Simulation summary

At the r2SCAN+rVV10 level, a (510) slab of calcium bismuth oxide Ca3Bi2O7 (Cmc21) (remark: perhaps lowered by a distortion) shows a surface formation energy of 0.88 J/m^2.

According to the study of adsorption in HSE06 (starting from r2SCAN's structures), the Zr3SiO (010) surface (Cmcm) has a hybrid-DFT (HSE06) adsorption energy for *H of -1.04 eV.

At the r²SCAN level, C15 HfCo2 (Fd-3m) shows a magnetization M of 0.68 Bohr magnetons per atom.

At the r²SCAN level, the copper mercury indium selenide CuHg2InSe4 (I-42m) shows a magnetization M of 0.00 Bohr magnetons per atom.

At the DD-RSH-CAM, as a correction to r2SCAN level, the Zr3GeO8 (001) surface (I-42m) shows an IP (DD-RSH-CAM) of 9.35 eV and an EA (DD-RSH-CAM) of 2.61 eV.

At the r²SCAN level, a (110) slab of Mg-Ag-Zn compound MgAg2Zn (Fm-3m) shows a r2SCAN molecular adsorption energy of H2O of -0.72 eV.

At the the study of doping limits (r2SCAN, against HSE06's band edges) level, In2AlN3 (Cmc21) shows a p-type dopability limit above the valence band edge of 0.05 eV, a depth of the n-type pinning level below the bottom of the conduction band of -1.95 eV and a lower of the n-type and p-type doping limits of -1.95 eV.

At the r²SCAN level, MgAl2Ge2 (P-3m1) shows a mean energy for a set of vacant lattice sites of 1.30 eV.